Computed values

[r²SCAN+rVV10] PbCd(BO3)2 [R-3, rhombohedral]: formation energy from the elements = -1.94 eV/atom